First-principles data

formula  space group  functional  remark  conduction-band effective mass [m₀]
Li4H16AsP3C4O12  P1, No. 1  r2SCAN+D3(BJ)  -  0.66
H2K2SSe  P1, No. 1  PBEsol  -  0.48
Mo2S4Te2W  Cm, No. 8  SOGGA  -  0.57
CsRbAu2O2  Immm  optB88-vdW  doubtful  0.47